DFT results

With r2SCAN on HSE06 geometries, we obtain for Al on Hf's site next to Nb on Hf's site in monoclinic HfO2 (P21/c) (charge +1, spin 1/2, about C1 symmetry, nucleus: Hf with 7 O at 2.03 to 2.28 Å, 2.28 Å from the atom with the most spin) (remark: a lower, rearranged state exists; the isotropic part lacks core polarization) an isotropic hyperfine coupling constant of ¹⁷⁷Hf of -14.8 MHz and a ¹⁷⁷Hf dipolar HFC A_dip (A∥ = A_iso + 2A_dip) of -0.73 MHz.